rhombohedral PdCoO<sub>2</sub>(01-12) on orthorhombic InGaN<sub>2</sub>(100) [wurtzite (11-20)]
functional: r²SCAN+rVV10 with HSE06 band edges
remark: this method failed a lab check: a barrier's change between two metals on one substrate
electron barrier: -0.11 eV
hole barrier: 1.70 eV

Pd(111)/orthorhombic perovskite-type SrHfO<sub>3</sub>(001) stack
functional: r²SCAN+rVV10 with HSE06 band edges
electron barrier: 2.59 eV

tetragonal AlInAs<sub>2</sub>(112) [zincblende (110)] on orthorhombic Na<sub>2</sub>S<sub>5</sub>(110)
functional: r²SCAN+rVV10
work of separation: 0.56 J/m²
shortest distance across: 2.20 Å
interface dipole: 1.35 eV

Fm-3m ThN(111) on P63/mmc C(0001)
functional: r²SCAN+rVV10
work of separation: 1.73 J/m²
shortest distance across: 2.65 Å
contact potential: -0.58 eV

MgEr/α-Ga<sub>2</sub>O<sub>3</sub>(11-20)
functional: r²SCAN
interface energy: -7.16 J/m²

P63/mmc Ti2GaN(0001) on Cc Ga2Se3(010)
functional: r²SCAN+rVV10
remark: this method failed a lab check: work of separation
work of separation: 2.68 J/m²

cubic ZrO<sub>2</sub>(110) on orthorhombic Si<sub>2</sub>CN<sub>4</sub>(100)
functional: r²SCAN+rVV10
work of separation: 2.10 J/m²
shortest distance across: 1.64 Å
interface dipole: -2.51 eV

hexagonal Hf(10-11) on cubic ZnTe(110)
functional: r²SCAN+rVV10
remark: this method failed a lab check: work of separation
work of separation: 2.06 J/m²

Au(001) on Li2SiO3(100) (lithium metasilicate structure)
functional: r²SCAN+rVV10
spacing: 2.56 Å

MgIn/6H-SiC(0001)
functional: r²SCAN
interface energy: 1.40 J/m²

Ba<sub>0.5</sub>Sr<sub>0.5</sub>Sn<sub>0.25</sub>Ti<sub>0.75</sub>O<sub>3</sub>/Pb<sub>0.5</sub>Ca<sub>0.5</sub>SnO<sub>3</sub> heterojunction (substrate: Ba<sub>0.5</sub>Sr<sub>0.5</sub>Sn<sub>0.25</sub>Ti<sub>0.75</sub>O<sub>3</sub>(001))
functional: a dielectric-dependent hybrid+SOC
hole barrier from the first layer into the second: -0.763 eV
calculated first layer's gap: 3.589 eV
calculated second layer's gap: 3.393 eV

P-6m2 MoC(10-10) on P63mc CdSe(11-20)
functional: r²SCAN+rVV10 with HSE06 band edges
remark: this method failed a lab check: a barrier's change between two metals on one substrate
electron barrier: 0.01 eV
hole barrier: 1.45 eV